Calculated properties

Q: What does PBEsol (partly with r²SCAN force constants) + T-matrix and Boltzmann transport give for a Sc_In center in cubic In₂O₃ (In site with C2 symmetry, charge state +2, free-carrier scattering neglected) (remark: the same calculation in r2SCAN missed its lab check on dopants that give free carriers; the defect's scattering is probably a little low)?
A: The lattice contribution to the thermal conductivity at 300 K with 1 × 10¹⁷ defects per cm³ is 12.8 W/m-K, the κ_lat(300 K) at a defect concentration of 1×10¹⁸ cm⁻³ is 12.8 W/m-K, the κ_L at 300 K with 1 × 10¹⁹ defects/cm³ is 12.6 W/m-K, the lattice contribution to the thermal conductivity at 300 K with 1 × 10²⁰ defects per cm³ is 11.2 W/m-K and the phononic thermal conductivity at 300 K with 1 × 10²¹ defects per cubic centimetre is 7.13 W/m-K.